DFT results

We ran HSE06 on BaAg2S2 (P-3m1) and found that its calculated Eg (direct) is 2.00 eV. We ran r2SCANh on Cu1 Li1 Mg1 S2 (P2/m) and found that its calculated Eg (direct) is 2.97 eV, its volumetric mass density is 3.38 g/cm^3 and its E_hull (compound itself excluded from the hull) is 29 meV atom⁻¹.